Simulation summary

crystal; space group; case; theory; result
scheelite GdO4Ta; -; (0 0 1) facet; HSE06, as a correction to r2SCAN; "electron affinity by HSE06 2.33 eV; ionisation energy by HSE06 8.51 eV"
O6Si2Zr; C2/c; -; r2SCAN; volume 13.3 Å³ per atom